We ran r²SCAN on V_O^× (site 2 of 6) in Ba2O9SrTi3 [P4mm] (supercell of 30 atoms) (remark: doubtful: the moment doesn't fit the electron count, so bands are partly filled on this k-mesh) and found that its net spin moment of the cell is 1.763 μB and its largest spin moment on one atom is 0.285 μB.